First-principles data

- NaCl-type SnP: DFT (r2SCAN) density 5.81 g/cm³, cohesive energy 3.32 eV/atom, states at Fermi level 0.30 per eV per atom; vs observed: density 5.86 g/cm³ (NaCl type, high-pressure phase quenched to ambient, powder X-ray diffraction)
- Zr4BSe3 (space group R3m): DFT (r2SCAN) density 6.75 g/cm³, energy above competing phases 36 meV/atom, cohesive energy 5.94 eV/atom, states at Fermi level 0.44 per eV per atom